Compound, Symmetry, Functional, net magnetic moment μ [μB/atom]
LaMg2CrN4, Pmn21, DFT-r2SCAN, 0.1